| Compound | Symmetry | Functional | Remark | Volume per atom [Å³ per atom] |
|---|---|---|---|---|
| CaPb3Cu4As4F4 | I4mm | PBEsol | - | 17.3 |
| NaAlPb2O6 | R3 | SevenNet-0 (machine-learned potential) | - | 12.8 |
| Ga₂S₂Te₂Zn | P1 | HSE06 | - | 26.0 |
| Nb₅Se₂ | I4/mmm | rVV10 | - | 19.6 |
| CaO₆PdSe | P312 | SevenNet-l3i5 (machine-learned potential) | - | 12.9 |
| SrAg2InGa | Imm2 | PBEsol | - | 22.8 |
| FeSn₃Sr | Fmm2 | BEEF-vdW | doubtful | 26.3 |
| MgAl2Se4 | I-42m | PET-OMat-S+D3(BJ) (machine-learned potential) | - | 24.5 |
| Ga5P3As2 | Cm | PBEsol | - | 21.1 |
| Y4Hf2AsP5 | C2/m | PBEsol | - | 20.4 |
| CoCr₃ | Cmcm | PBEsol | doubtful | 11.1 |
| Sb₆Sc₅Zr | C2/m | PET-MAD-S 1.6 (machine-learned potential) | - | 25.5 |